DFT results

| Formula | Symmetry | System | Theory | Remark | Result |
|---|---|---|---|---|---|
| NiTa$_{2}$O$_{6}$ (nickel tantalate) | #136 | Ru at the Ni position (Ru$_{\mathrm{Ni}}$), 1 in 4 | DFT (PBEsol) | - | net spin magnetic moment per cell 6 μB; largest local spin magnetic moment μ$_{spin}$ 1.528 μB |
| Ca$_{2}$LaFeO$_{6}$ | #148 | neutral vacancy on the O sublattice (V$_{\mathrm{O}}$), 40-atom cell | DFT (PBEsol) | not the ground state | net spin magnetic moment per cell 12 μB; largest local spin magnetic moment μ$_{spin}$ 2.881 μB |
| Ru$_{3}$Ir$_{2}$Co$_{5}$ | #156 | Fe at the Co position (Fe$_{\mathrm{Co}}$) (site 1 of 5), 6.67% Fe | DFT (PBEsol) | doubtful | net spin magnetic moment per cell 25.16 μB |
| AgC$_{6}$F$_{5}$ (pentafluorophenylsilver) | #63 | B at the C position (B$_{\mathrm{C}}$) (site 1 of 4), 4.17% B | r2SCAN+rVV10 | - | net spin magnetic moment per cell 1 μB; largest local spin magnetic moment μ$_{spin}$ 0.135 μB |
| beta-magnesium molybdate | - | Au at the Mg position (Au$_{\mathrm{Mg}}$) (site 2 of 2), 1 in 4 | EV93 | - | net spin magnetic moment per cell 1 μB; largest local spin magnetic moment μ$_{spin}$ 0.525 μB |
| InGa$_{2}$AlP$_{4}$ | #156 | neutral vacancy on the Ga sublattice (V$_{\mathrm{Ga}}$) (site 1 of 2), 32-atom cell | rSCAN | doubtful: the moment doesn't fit the electron count, so bands are partly filled on this k-mesh | net spin magnetic moment per cell 1.556 μB; largest local spin magnetic moment μ$_{spin}$ 0.218 μB |
| PtAuCuIn | I-4m2 | Fe substituting for Pt, 1 in 8 | r2SCAN+rVV10 | doubtful | net spin magnetic moment per cell 2.76 μB |
| La$_{3}$YSc$_{2}$O$_{9}$ | #8 | neutral vacancy on the Sc sublattice (V$_{\mathrm{Sc}}$) (4-fold site), 45-atom cell | DFT (PBEsol) | - | net spin magnetic moment per cell 1 μB; largest local spin magnetic moment μ$_{spin}$ 0.541 μB |
| GaAlS$_{3}$ | #62 | neutral vacancy on the Al sublattice (V$_{\mathrm{Al}}$), 40-atom cell | DFT (PBEsol) | doubtful: the moment doesn't fit the electron count, so bands are partly filled on this k-mesh | net spin magnetic moment per cell 0.894 μB; largest local spin magnetic moment μ$_{spin}$ 0.143 μB |
| Cu$_{2}$Cr$_{3}$SbSe$_{8}$ | #166 | neutral vacancy on the Se sublattice (V$_{\mathrm{Se}}$) (next to 3 Cr and 1 Cu), 28-atom cell | HSEsol | - | net spin magnetic moment per cell 18.13 μB; largest local spin magnetic moment μ$_{spin}$ 3.324 μB |
| HfMoO4 | I41/amd | neutral Xe interstitial, 24-atom cell | r2SCAN+rVV10 | doubtful | net spin magnetic moment per cell 4 μB; largest local spin magnetic moment μ$_{spin}$ 1.125 μB |
| K$_{2}$BaMnV$_{2}$O$_{8}$ | #164 | neutral vacancy on the vanadium sublattice (v$_{\mathrm{V}}$), 28-atom cell | r2SCAN+rVV10 | - | net spin magnetic moment per cell 5 μB |
| In3PAs2 | P3m1 | neutral As vacancy (site 1 of 4), 48-atom cell | SCAN+rVV10 | doubtful: the moment doesn't fit the electron count, so bands are partly filled on this k-mesh | net spin magnetic moment per cell 0.774 μB; largest local spin magnetic moment μ$_{spin}$ 0.062 μB |
| WMo$_{3}$Se$_{6}$Te$_{2}$ | #25 | Sb at the Te position (Sb$_{\mathrm{Te}}$), 1 in 4 | r2SCAN+rVV10 | doubtful: the moment doesn't fit the electron count, so bands are partly filled on this k-mesh | net spin magnetic moment per cell 0.877 μB; largest local spin magnetic moment μ$_{spin}$ 0.175 μB |
| Sr2CrNbO6 | C2/m | F substituting for O (5-fold site), 1 in 18 | DFT (PBEsol) | not the ground state | net spin magnetic moment per cell 8 μB; largest local spin magnetic moment μ$_{spin}$ 2.221 μB |
| Ca$_{2}$Al$_{2}$O$_{5}$ (dicalcium aluminate) | #46 | Cu at the Ca position (Cu$_{\mathrm{Ca}}$), 1 in 8 | r2SCAN meta-GGA | - | net spin magnetic moment per cell 1 μB; largest local spin magnetic moment μ$_{spin}$ 0.658 μB |
| wurtzite-stannite Cu$_{2}$CdSiS$_{4}$ | - | Zr at the Cu position (Zr$_{\mathrm{Cu}}$), 12.5% Zr | DFT (PBEsol) | - | net spin magnetic moment per cell 0.926 μB; largest local spin magnetic moment μ$_{spin}$ 0.339 μB |
| gamma-tellurium dioxide | - | P at the O position (P$_{\mathrm{O}}$) (next to 1 Te), 12.5% P | MS0 | - | net spin magnetic moment per cell 0.999 μB; largest local spin magnetic moment μ$_{spin}$ 0.365 μB |
| hexagonal InGaO$_{3}$ | - | Ir at the Ga position (Ir$_{\mathrm{Ga}}$), 1 in 6 | r2SCAN+D3(BJ)-ATM | - | net spin magnetic moment per cell 2 μB; largest local spin magnetic moment μ$_{spin}$ 1.062 μB |
| tetragonal perovskite BTO | - | Sc at the Ti position (Sc$_{\mathrm{Ti}}$), 1 in 8 | r2SCAN+D3(BJ) | doubtful | net spin magnetic moment per cell 0.914 μB |
| Ca$_{2}$MnSbO$_{6}$ | #11 | Pt at the Mn position (Pt$_{\mathrm{Mn}}$), 1 in 4 | optPBE-vdW | not the ground state | net spin magnetic moment per cell 13 μB; largest local spin magnetic moment μ$_{spin}$ 3.860 μB |
| CrPd9Au2 | P4/mmm | neutral Au-on-Pd antisite (site 2 of 4), 24-atom cell | DFT (PBEsol) | not the ground state; doubtful | net spin magnetic moment per cell 5.558 μB |
| NaSrVF$_{6}$ | #149 | neutral interstitial Na (Na$_{\mathrm{i}}$), 27-atom cell | r2SCAN meta-GGA | - | net spin magnetic moment per cell 7 μB; largest local spin magnetic moment μ$_{spin}$ 1.905 μB |
| MgVO3 | Cmcm | Bi substituting for Mg, 1 in 6 | r2SCAN meta-GGA | - | net spin magnetic moment per cell 7 μB; largest local spin magnetic moment μ$_{spin}$ 0.849 μB |